trigonal Al1 C1 Nb1 Ti1 (P3m1, trigonal) was studied in DFT-PBE (remark: doubtful: it includes the strain energy of another functional's geometry), where its total energy with respect to the P-3m1-ordered phase equals -9.054 meV/atom.